First-principles data

| Compound | Case | Method | Remark | Theoretical undoped band-gap energy E_g0 [eV] |
|---|---|---|---|---|
| In2O3 in the Ia-3 structure with 1.56% substitution of In by Mo (4.8×10²⁰ cm⁻³) | dopants: neutral and periodic, site neighbors: 6 O, lattice: undoped r2SCAN, site symmetry: -3, SOC: off | LAK on r2SCAN geometries | not checked against measurements | 1.917 |
| rutile GeO2 (P42/mnm) with H on 2.08% of the O sites (1.5×10²¹ cm⁻³) | periodic array of neutral dopants, at the undoped r2SCAN lattice, no spin-orbit coupling | HSE06 on r2SCAN geometries | not checked against measurements | 3.720 |
| HfS2(P-3m1):Re_Hf 4.17%, 6.2×10²⁰ cm⁻³ | layered bulk crystal, periodic neutral dopants, pristine r2SCAN+rVV10 cell, no SOC | LAK on r2SCAN+rVV10 geometries | not checked against measurements | 1.620 |
| heavily Ga-doped diamond (Fd-3m, doping concentration 2.8 × 10²¹ cm⁻³, 1.56% of C lattice sites) | non-SOC calculation, ordered array of neutral impurities, host at its undoped r2SCAN lattice constants | DFT-r2SCAN | not checked against measurements | 4.331 |
| Pmc21 MgZnO2 doped with 2.6×10^21 cm^-3 Zr on Zn sites (12.5% substitution) | chemically ordered alloy, periodic neutral impurities, r2SCAN lattice of the undoped host, spin-orbit coupling neglected | HSE06 on r2SCAN geometries | not checked against measurements | 3.845 |
| tantalum-doped anatase TiO2 (I41/amd), 3.12% Ti-site substitution, 9.1×10²⁰ cm⁻³ | non-SOC calculation, ordered array of neutral impurities, host at its undoped r2SCAN lattice constants | DFT-r2SCAN | not checked against measurements | 2.548 |
| V-doped β-Ga2O3 (C2/m, 4.17% of Ga sites substituted, 1.6×10²¹ cm⁻³) | uncharged dopants in a regular array, each next to 6 oxygen atoms, r2SCAN lattice as before doping, mirror-only site symmetry, SOC ignored | HSE06 on r2SCAN geometries | not checked against measurements | 4.149 |
| GaSb:Sn (F-43m, N_Sn = 5.5×10²⁰ cm⁻³, 3.12% of Ga sites) | non-SOC calculation, ordered array of charge-neutral dopants, undoped r2SCAN+rVV10 cell parameters | LAK on r2SCAN geometries | not checked against measurements | 0.762 |
| c-Si (Fd-3m) containing 1.5×10²¹ Cd atoms per cm³ on lattice sites (3.12 at.%) | non-SOC calculation, ordered array of neutral impurities, host at its undoped r2SCAN lattice constants | HSE06 on r2SCAN geometries | not checked against measurements | 1.142 |
| crystalline GaAlAs2 (P-4m2) with 3.4×10²⁰ cm⁻³ of Cd impurities at 3.12% Al-site occupancy | chemically ordered alloy, periodic neutral impurities, r2SCAN lattice of the undoped host, spin-orbit coupling neglected | TASK on r2SCAN geometries | not checked against measurements | 1.992 |
| O-doped AlN (P63mc, 1.39% of N sites substituted, 6.7×10²⁰ cm⁻³) | non-SOC calculation, ordered array of neutral impurities, host at its undoped r2SCAN lattice constants | HSE06 on r2SCAN geometries | not checked against measurements | 5.582 |
| α-Ga2O3 (R-3c) with Ta on 1.56% of the Ga sites (6.5×10²⁰ cm⁻³) | periodic array of neutral dopants, at the undoped r2SCAN lattice, site symmetry 1, no spin-orbit coupling | TASK on r2SCAN geometries | not checked against measurements | 4.573 |